Relaxed structures from a DFT study of SiH2CH3 adsorbed on Si-terminated IrSi(011) (axes b < a < c) precovered with 19.1 Ir per nm²

They can include metastable forms and reference structures, such as a clean host or a free molecule. Learned potentials proposed many of the starting structures, and made any amorphous part.

A slab (Ir78Si48), relaxed in rev-vdW-DF2 with the first 48 atoms held:
126
Lattice="13.176 0 0 -5.5698 11.9409 0 0 0 27.5" pbc="T T F"
Si 6.923 2.416 6
Si -0.296 2.818 6
Si 2.237 5.401 6
Si 8.194 5.803 6
Si -2.449 8.386 6
Si 3.507 8.788 6
Si 6.04 11.371 6
Si -1.179 11.774 6
Ir 0.398 0.6 6.788
Ir 4.62 2.107 6.788
Ir 8.888 3.585 6.788
Ir -0.066 5.092 6.788
Ir 4.201 6.571 6.788
Ir 8.423 8.078 6.788
Ir -0.485 9.556 6.788
Ir 3.737 11.063 6.788
Ir 6.696 0.194 7.05
Ir 10.963 1.672 7.05
Ir 2.009 3.179 7.05
Ir 6.277 4.657 7.05
Ir -2.677 6.164 7.05
Ir 1.59 7.643 7.05
Ir 5.812 9.15 7.05
Ir -3.096 10.628 7.05
Si 2.703 0.961 7.837
Si 8.66 1.364 7.837
Si 11.193 3.947 7.837
Si 3.973 4.349 7.837
Si 6.506 6.932 7.837
Si -0.713 7.334 7.837
Si 1.82 9.917 7.837
Si 7.777 10.319 7.837
Si 12.434 0.724 8.916
Si 5.215 1.126 8.916
Si 7.747 3.709 8.916
Si 0.528 4.111 8.916
Si 3.061 6.694 8.916
Si 9.018 7.096 8.916
Si -1.625 9.68 8.916
Si 4.331 10.082 8.916
Ir 10.131 0.415 9.704
Ir 1.222 1.894 9.704
Ir 5.444 3.401 9.704
Ir 9.712 4.879 9.704
Ir 0.758 6.386 9.704
Ir 5.025 7.864 9.704
Ir -3.929 9.371 9.704
Ir 0.339 10.849 9.704
Ir 7.53 1.533 9.911
Ir 7.1 5.943 9.947
Ir -1.843 7.503 9.912
Ir -2.272 11.914 9.947
Ir -1.367 3.007 10.03
Ir 2.866 4.502 10.016
Ir 2.437 8.977 10.03
Ir 6.67 10.473 10.018
Si -1.233 5.341 10.729
Si 2.571 11.311 10.728
Si 3.532 2.248 10.817
Si 9.491 2.663 10.785
Si 4.867 5.621 10.808
Si 7.335 8.219 10.817
Si 0.119 8.633 10.785
Si -4.504 11.591 10.807
Si 0.116 2.012 11.813
Si 8.586 5.066 11.754
Si 1.341 5.38 11.819
Si 3.92 7.982 11.814
Si -0.786 11.036 11.754
Si 5.143 11.35 11.819
Si 6.073 2.594 11.861
Si -3.3 8.565 11.861
Ir 6.791 0.389 12.581
Ir 10.899 1.661 12.572
Ir -2.581 6.361 12.582
Ir 1.528 7.632 12.574
Ir 2.086 3.241 12.659
Ir -0.617 4.181 12.681
Ir 5.888 9.211 12.659
Ir 3.186 10.15 12.681
Ir 8.266 2.816 12.819
Ir 6.327 4.88 12.763
Ir 3.616 5.782 12.837
Ir -1.107 8.786 12.818
Ir -3.046 10.851 12.761
Ir 7.417 11.749 12.831
Ir 4.254 1.427 12.934
Ir 8.057 7.399 12.933
Si 8.885 0.602 13.704
Si -0.486 6.572 13.703
Si 4.4 3.644 13.778
Si 8.206 9.616 13.78
Si 2.047 1.027 13.879
Si 5.847 6.998 13.875
Si 10.61 3.631 13.973
Si 1.238 9.602 13.973
Ir 8.796 5.057 14.149
Ir -0.578 11.025 14.149
Ir -0.033 2.099 14.383
Ir 3.768 8.072 14.389
Ir 11.036 0.49 15.012
Ir 1.666 6.459 15.014
Ir -0.304 4.651 15.239
Ir 3.496 10.624 15.242
Ir 6.659 2.086 15.266
Ir 2.11 3.854 15.283
Ir -2.716 8.061 15.266
Ir 5.91 9.827 15.279
Ir 6.406 4.877 15.494
Ir -2.967 10.845 15.493
Ir 3.966 5.634 15.636
Ir -5.407 11.603 15.624
Ir 4.54 0.634 16.075
Ir 8.838 1.203 16.059
Ir 2.109 1.472 16.133
Ir 10.992 2.839 16.076
Ir 4.497 3.168 16.052
Ir 10.576 5.402 16.105
Ir 8.346 6.602 16.079
Ir -0.536 7.171 16.055
Ir 5.916 7.445 16.129
Ir 1.619 8.81 16.077
Ir 8.294 9.135 16.054
Ir 1.199 11.373 16.109
Ir 8.527 3.756 16.389
Ir -0.848 9.722 16.389
